Calculated properties

| Formula | Case | Functional | Remark | Result |
|---|---|---|---|---|
| interstitial O in amorphous In-Ga oxide (In:Ga = 1:2) | at a site where it rests at charge 0 as a peroxide ion, with O bonded to Ga at 1.88 Å, Ga at 2.12 Å, and O bonded to Ga at 2.00 Å, Ga at 2.01 Å | HSE06 | a learned potential made the glass; not checked against measurements, and a related check on crystals missed; a single hole may be bound too weakly; one site in one model; includes a lasting rearrangement of the glass | defect correlation energy U_eff -0.01 eV |
| interstitial O<sub>2</sub> molecule in a-InGaZnO of composition In:Ga:Zn = 1:1:4 | site adjoining a void, optimized at q = 0 to O<sub>2</sub> of spin multiplicity 3, one O with a 2.44 Å bond to Zn, the other with no M–O bond | HSE06 (relaxed in HSE06) | a learned potential made the glass; not checked against measurements, and a related check on crystals missed; one site in one model | defect correlation energy U_eff 0.70 eV |
| vacant O site near the boundary between non-crystalline SiO<sub>2</sub> and non-crystalline InGaZnO<sub>4</sub> | mixed Ga/In/Zn coordination (1/1/2), 3.3 Å inside a-InGaZnO<sub>4</sub> from interface 1 | r²SCAN | one site in one model; includes a wider rearrangement of the stack; not converged with the cell's size; a lower structure may be missing; the same calculation in HSE06 missed its lab check | effective U for charge state +1 -1.62 eV |
| oxygen interstitial (O_i) in low-density amorphous InGaZnO<sub>4</sub>, density 5.53 g/cc | peroxide-type site, coordination in charge state 0: O_a (Ga 1.91 Å, Zn 2.02 Å), O_b (Zn 1.90 Å, In 2.20 Å) | HSE06 | a learned potential made the glass; not checked against measurements, and a related check on crystals missed; a single hole may be bound too weakly; one site in one model; includes a lasting rearrangement of the glass; a lower form of another sort isn't counted | defect correlation energy U_eff -0.82 eV |
| vacant O site near the boundary between non-crystalline Al<sub>2</sub>O<sub>3</sub> and non-crystalline SiO<sub>2</sub> | distance to interface 2 = 1.2 Å, in a-Al<sub>2</sub>O<sub>3</sub>, Al coordination number 2 | HISS | one site in one model; includes a wider rearrangement of the stack; not converged with the cell's size; a lower structure may be missing; the same calculation in HSE06 missed its lab check | effective U for charge state +1 -0.78 eV |
| N on O's site in amorphous Ga2O3 | at an O site originally bonded to Ga at 1.82 Å, Ga at 1.91 Å, Ga at 1.95 Å | HSE06 (relaxed in HSE06) | a learned potential made the glass; not checked against measurements, and a related check on crystals missed; one site in one model | defect correlation energy U_eff 0.38 eV |
| interstitial O in amorphous Ga-Zn oxide (Ga:Zn = 5:1) | at a site where it rests at charge 0 as a peroxide ion, with O bonded to Ga at 2.00 Å, Zn at 2.32 Å, and O bonded to Ga at 1.89 Å, Ga at 1.93 Å | DD-PBE0 | a learned potential made the glass; not checked against measurements, and a related check on crystals missed; a single hole may be bound too weakly; one site in one model | defect correlation energy U_eff -1.36 eV |
| N on O's site in amorphous In-Zn oxide (In:Zn = 1:1) | at an O site originally bonded to Zn at 1.92 Å, Zn at 1.96 Å, Zn at 2.04 Å, In at 2.21 Å | DD-PBE0 | a learned potential made the glass; not checked against measurements, and a related check on crystals missed; a single hole may be bound too weakly; one site in one model; includes a lasting rearrangement of the glass | defect correlation energy U_eff -0.57 eV |
| substitutional N on the O site in amorphous In-Ga-O (In:Ga = 2:1) | original O-site coordination: 1 Ga + 2 In at 1.90, 2.03 and 2.18 Å, respectively | HSE06 (relaxed in HSE06) | a learned potential made the glass; not checked against measurements, and a related check on crystals missed; one site in one model | defect correlation energy U_eff 0.07 eV |
| O-site N dopant in amorphous InGaZnO (In/Ga/Zn = 5/1/6) | at the oxygen site with four indium nearest neighbours at 1.99, 2.19, 2.20 and 2.24 Å prior to defect formation | DD-PBE0 | a learned potential made the glass; not checked against measurements, and a related check on crystals missed; a single hole may be bound too weakly; one site in one model | defect correlation energy U_eff -0.89 eV |
| self-trapped holes (a peroxide at charge +2) in amorphous In-Zn oxide (In:Zn = 1:2) | on atoms within a few Å of an O site at the top of the valence band, originally bonded to Zn at 1.89 Å, Zn at 2.00 Å, In at 2.17 Å, In at 2.51 Å | HISS | a learned potential made the glass; not checked against measurements, and a related check on crystals missed; a single hole may be bound too weakly; one site in one model; includes a lasting rearrangement of the glass | defect correlation energy U_eff -0.60 eV |
| interstitial-type H defect near the boundary of non-crystalline ZrO<sub>2</sub> on non-crystalline Al<sub>2</sub>O<sub>3</sub> | 3.3 Å inside a-ZrO<sub>2</sub> from interface 1, coordinated by 1 O (q = +1) or 2 Zr (q = -1) | HSE06 | one site in one model; this method missed its lab check | effective U for charge state 0 -3.87 eV |
| peroxide defect formed by hole self-trapping (charge state +2) in amorphous In-Ga-Zn-O (In:Ga:Zn = 1:3:6) | within a few angstroms of a valence-band-edge oxygen atom, originally with zinc neighbors at 1.93, 2.02, 2.03 and 2.13 Å | DD-PBE0 | a learned potential made the glass; not checked against measurements, and a related check on crystals missed; a single hole may be bound too weakly; one site in one model; includes a lasting rearrangement of the glass; a lower form of another sort isn't counted | defect correlation energy U_eff -0.91 eV |
| interstitial-type O defect near the boundary of non-crystalline Al<sub>2</sub>O<sub>3</sub> on non-crystalline InGa<sub>3</sub>Zn<sub>2</sub>O<sub>8</sub> | 0.9 Å into the amorphous InGa3Zn2O8 from interface 2, bonded to 1 Al + 1 Ga + 1 O at charge +2, bonded to 1 Ga + 1 In + 1 Zn at charge -2 | HISS | one site in one model; the same calculation in HSE06 missed its lab check | effective U for charge state +1 -0.43 eV |
| an interstitial O2 molecule in amorphous Ga-Zn oxide (Ga:Zn = 2:1) | at a site beside a void where it rests at charge 0 as a triplet O2 molecule, with O bonded to Zn at 2.44 Å, and O bonded to no metal | HSE06 (relaxed in HSE06) | a learned potential made the glass; not checked against measurements, and a related check on crystals missed; one site in one model | defect correlation energy U_eff 0.21 eV |
| interstitial hydrogen close to the interface of SiO<sub>2</sub> with the (001) face of silicon (model 2) | 0.1 Å on the Si side of interface 2, coordinated by 2 Si at charge +1 and by 1 Si at charge -1 | TASK | one site in one model; the same calculation in HSE06 missed its lab check | effective U for charge state 0 0.67 eV |